isolated aluminum adatom on the (0001) surface of titanium subjected to 1.5% tensile biaxial strain | GGA-PBEsol | adatom–Ti bond length (shortest) at the lowest-barrier diffusion transition state: 2.50 angstrom | adatom height at the transition state of the easiest hop, relative to the clean surface's outermost atom: 1.95 angstrom | magnitude of the Hirshfeld atomic spin population N↑ − N↓ of the adatom at the easiest hop's saddle point: 0.01 μB